DFT results

- atomic F adsorbed on bare 4H-SiC(11-20), coverage 0.93 per nm²: rev-vdW-DF2//r2SCAN+rVV10 (remark: the same calculation in r2SCAN+rVV10 missed its lab check) ΔE_ads (negative means binding) -5.44 eV, E_ad referenced to 0.5 F2 -4.26 eV
- HfBr4 adsorbed on Si0.5Ge0.5(100)-(2×1), with one H on each dimer atom, coverage 0.82 per nm², intact: r2SCAN+rVV10 in VASP (remark: not checked against measurements; one random arrangement of the alloy) ΔE_ads (negative means binding) -0.54 eV
- HBr adsorbed on amorphous SiO2 functionalized with Si-CH3 groups at 4.1 per nm², coverage 0.69 per nm², intact: RPBE-D3//r2SCAN+rVV10 (remark: not checked against measurements; one small patch, and a learned potential made the glass) ΔE_ads (negative means binding) -0.38 eV
- atomic Br adsorbed on fluorinated α-Al2O3(0001), with 15.3 bridging F per nm², coverage 0.73 per nm²: rev-vdW-DF2//r2SCAN+rVV10 (remark: not checked against measurements) ΔE_ads (negative means binding) -0.14 eV, E_ad referenced to 0.5 Br2 1.10 eV
- AlH2Cl on the (111) surface of iridium: rev-vdW-DF2 (remark: this method missed its lab check; a bond is so stretched that an adsorbate may be little more than its pieces) binding energy to the surface (negative if bound) -4.12 eV, E_f [reference phases: Al(s), HCl(g), H2(g)] -4.31 eV
- NH3 on CO/Mo(110) at a precoverage of 7.1 CO/nm², 1.12 nm² cell: rev-vdW-DF2 (remark: this method missed its lab check on clean surfaces) binding energy to the surface (negative if bound) -1.43 eV, ΔΔE_ads vs. clean surface (positive = weaker binding) -0.32 eV
- atomic Cl adsorbed on hydroxylated tetragonal SrTiO3(001), SrO-ended, with 3.3 OH that bridge two Sr and 3.3 lattice OH per nm², coverage 0.83 per nm²: RPBE-D3//r2SCAN+rVV10 (remark: not checked against measurements; the real surface's reconstruction is left out; the surface is metastable, as it has a lower form; a bond of the surface opens) ΔE_ads (negative means binding) -1.70 eV, E_ad referenced to 0.5 Cl2 -0.41 eV
- HfCp(NMe2)3 adsorbed on bare monoclinic ZrO2(-111), coverage 0.75 per nm², intact: ωB97M-V//r2SCAN+rVV10 (remark: not checked against measurements) ΔE_ads (negative means binding) -3.09 eV
- SiMe3(OMe) adsorbed on amorphous HfO2 with 6.7 OH per nm², coverage 0.84 per nm², intact: HSE06-D3//r2SCAN+rVV10 (remark: not checked against measurements; one small patch, and a learned potential made the glass) ΔE_ads (negative means binding) -1.40 eV
- PH3 on TiN(111) capped by 1 ML O in the N lattice sites of the next layer, coverage 1.08 per nm², intact: vdW-DF2 (remark: not checked against measurements; an idealized termination) ΔE_ads (negative means binding) -0.20 eV
- AlH2(dmap) adsorbed on Cu(111), dmap: 1-dimethylamino-2-propoxide: r2SCAN+rVV10//rev-vdW-DF2 (remark: the same calculation in rev-vdW-DF2 missed its lab check; some starts fell apart, so it may be short-lived) binding energy to the surface (negative if bound) -2.13 eV, E_form (ref. Al(s), CH4(g), H2O(g), NH3(g), H2(g)) 2.17 eV
- HF adsorbed on bare W(110), coverage 0.88 per nm², intact: vdW-DF2 (remark: the same calculation in r2SCAN+rVV10 missed its lab check; at best metastable, as a reacted form is lower in r2SCAN+rVV10) ΔE_ads (negative means binding) -0.20 eV
- HCl precursor or reactant on a fluorinated hexagonal wurtzite ZnO(10-10) surface with 11.9 fluorine atoms per nm², coverage 0.75 per nm², intact: RPA+rSE@PBEsol//r2SCAN+rVV10 (remark: not checked against measurements; probably bound too strongly, as single excitations are large; the surface is metastable, as it has a lower form; at best metastable, as a reacted form is lower in r2SCAN+rVV10) ΔE_ads (negative means binding) -0.38 eV
- Ru(dmpd)2 adsorbed on Ru(0001) precovered with 3.8 NH per nm², 1.59 nm² cell, dmpd: 2,4-dimethylpentadienyl: RPBE//rev-vdW-DF2 (remark: the same calculation in rev-vdW-DF2 missed its lab check on clean surfaces) binding energy to the surface (negative if bound) 1.66 eV, ΔΔE_ads vs. clean surface (positive = weaker binding) 0.75 eV
- I2 adsorbed on the Al-terminated Al3Ta(110) surface: RPBE//rev-vdW-DF2 (remark: the same calculation in rev-vdW-DF2 missed its lab check; some starts fell apart, so it may be short-lived) binding energy to the surface (negative if bound) -1.04 eV, formation energy relative to HI(g) and H2(g) -0.97 eV
- Co/Si-terminated CoSi(100) with adsorbed cyclo-CH(SiCl3)CHCHCHCH: r2SCAN+rVV10//rev-vdW-DF2 (remark: the same calculation in rev-vdW-DF2 missed its lab check; the slab's lower magnetic state isn't used) binding energy to the surface (negative if bound) -1.77 eV, ΔE_f [HCl(g)/SiH4(g)/CH4(g)/H2(g) reference] 2.31 eV
- RuCp2 adsorbed on hydroxylated bixbyite Y2O3(111), with 3.1 bridging OH per nm², coverage 0.52 per nm², intact: ωB97M-V//r2SCAN+rVV10 (remark: not checked against measurements) ΔE_ads (negative means binding) -0.99 eV
- C2H4 adsorbed on hydroxylated hexagonal La2O3(0001), with 10.0 OH per nm², coverage 0.83 per nm², intact: rev-vdW-DF2//r2SCAN+rVV10 (remark: not checked against measurements; one of several forms of this termination; the surface is metastable, as it has a lower form) ΔE_ads (negative means binding) -0.27 eV
- AlMe2(OiPr) adsorbed on Si(110), with one H on each top Si atom, coverage 0.80 per nm², intact: r2SCAN+rVV10 in VASP (remark: not checked against measurements; counts from the monomer, though the vapour can be largely dimers) ΔE_ads (negative means binding) -0.56 eV
- Hf(OtBu)4 adsorbed on amorphous Si3N4 with 4.3 NH2 and 4.3 NH per nm², coverage 0.43 per nm², intact: rev-vdW-DF2//r2SCAN+rVV10 (remark: not checked against measurements; one small patch, and a learned potential made the glass; the surface is metastable, as it has a lower form) ΔE_ads (negative means binding) -0.91 eV
- CO on the bare In0.5Ga0.5As(110) surface, coverage 0.69 per nm², intact: RPBE-D3//r2SCAN+rVV10 (remark: the same calculation in r2SCAN+rVV10 missed its lab check; the alloy is an ordered stand-in) ΔE_ads (negative means binding) -0.28 eV
- AlMe3 adsorbed on bare θ-TaN(0001), ending in Ta, coverage 1.12 per nm², intact: r2SCAN+rVV10 (remark: this method missed its lab check; counts from the monomer, though the vapour can be largely dimers; the surface is metastable, as it has a lower form; at best metastable, as a reacted form is lower in r2SCAN+rVV10) ΔE_ads (negative means binding) -2.59 eV
- HCOOH adsorbed on the Rh(111) surface precovered with 6.0 × 10^14 Cl atoms/cm², 1.01 nm² cell: optB88-vdW//rev-vdW-DF2 (remark: the same calculation in rev-vdW-DF2 missed its lab check on clean surfaces) binding energy to the surface (negative if bound) -0.78 eV
- CH3 adsorbed on Al-terminated Al3Ti(110): r2SCAN+rVV10//rev-vdW-DF2 (remark: the same calculation in rev-vdW-DF2 missed its lab check) binding energy to the surface (negative if bound) -1.76 eV, formation energy relative to CH4(g) and H2(g) 0.59 eV